Computed values

crystal	space group	system	method	remark	result
full-Heusler VCo2Ga	-	(110) face, 8.0 Å thick film	DFT-PBEsol	-	total magnetic moment per atom 0.01 μB per atom
monoclinic SrY2Ag2Al7	C2/m	neutral native Sr interstitial (Sr_i), supercell size: 36 atoms, reference: pure elements	DFT (r2SCAN)	-	formation enthalpy 4.44 eV
orthorhombic TiVO4	Imm2	(010) face, 9.4 Å thick film	SOGGA	-	E_vac − E_F 4.39 eV
tetragonal ZnAl2Se4	P-42m	neutral native Se interstitial (Se_i), 56 atoms/cell	DFT (r2SCAN)	-	maximum host-atom displacement 1.017 Å
NbRhCoGa	F-43m	(110) surface, 4.3 Å film	DFT-PBEsol	-	total magnetic moment per atom 0.00 μB per atom
monoclinic ordered In2S1.5Se1.5	C2	(100) face, 19.6 Å thick film	HSEsol	-	theoretical band gap 1.00 eV
ZrPdAg	P63/mmc	(11-20) surface, 4.7 Å film	hybrid DFT (HSE06)	-	theoretical band gap 0.00 eV
monoclinic Pd8AuIn2	C2/m	(001) face, 6.0 Å thick film	DFT (r2SCAN)	-	mean NN distance 2.712 Å; extent of the slab's atomic coordinates along the surface normal 5.213 Å; minimum distance between any two atoms 2.671 Å
orthorhombic Mn5Ge	Cmmm	(100) face, 3.7 Å thick film	DFT (r2SCAN)	-	theoretical band gap 0.00 eV
TiNb2Ru3	P-3m1	(10-10) surface, 11.4 Å film	HISS	-	electronic density of states near the Fermi level (within about 0.2 eV) 0.504 states/eV per atom
monoclinic Ba3Mg2In7	C2/m	neutral Mg vacancy (V_Mg), supercell size: 36 atoms, reference: pure elements	vdW-DF	doubtful: it includes the strain energy of another functional's geometry	formation enthalpy 0.11 eV
tetragonal MgC2	P4_2/mnm	substitutional Cu on the Mg site (Cu_Mg), on 1 of 16 sublattice sites	BLYP	-	cell spin magnetic moment 1 μB; largest single-site spin moment (m_max) 0.458 μB